Compound; Symmetry; Method; Volume per atom [Å³ per atom]
ZnHgTe₂; P4̄m2, no. 115; MACE-MPA-0 (machine-learned potential); 33